Calculated properties

Ir [Fm3̄m], random substitution of iridium by silver, 12.0 per 100 lattice sites, atoms at rest, averaged over directions
functional: r²SCAN + Kubo-Greenwood on PBEsol geometries
residual resistivity: 38.6 μΩ cm
residual resistivity per defect concentration: 3.2 μΩ cm per % of sites

Zr₃Al intermetallic [Pm3̄m], random distribution of zirconium vacancies, 5.8 per 100 lattice sites, or 8% of the Zr sites, atoms at rest, averaged over directions
functional: LDA + Kubo-Greenwood on PBEsol geometries
residual resistivity: 117 μΩ cm
residual resistivity per defect concentration: 20 μΩ cm per % of sites